First-principles data

Calculations on orthorhombic yttrium orthoferrite (Pnma) with HSE06 (remark: doubtful: it includes the strain energy of another functional's geometry) yield a formation energy of -2.57 eV per atom.